Compound, Symmetry, Theory, Result
SrPt2Ge2, P4/nmm, r2SCAN meta-GGA, states at the Fermi level per eV per atom of its element (Sr 4d) 0.37; states at the Fermi level per eV per atom of its element (Pt 5d) 0.31; states at the Fermi level per eV per atom of its element (Ge 4s) 0.052; states at the Fermi level per eV per atom of its element (Ge 4p) 0.40
Zr8C2N3, C2/m, r2SCAN meta-GGA, "electrons per atom (filled shells, Zr 4d) 2.8; band centre from the Fermi level (filled shells, Zr 4d) -2.41 eV; electrons per atom (filled shells, C 2p) 3.3; band centre from the Fermi level (filled shells, C 2p) -3.04 eV; electrons per atom (filled shells, N 2p) 4.1; band centre from the Fermi level (filled shells, N 2p) -4.81 eV"
Cu4BiP10, R3m, r2SCAN meta-GGA, mean Bader charge (Cu) 0.23 e; mean Bader charge (Bi) 0.60 e; mean Bader charge (P) -0.15 e
CoNi15Al4, P4/mmm, r2SCAN meta-GGA, mean Bader basin volume (Co) 10.3 Å³; mean Bader basin volume (Ni) 12.5 Å³; mean Bader basin volume (Al) 5.0 Å³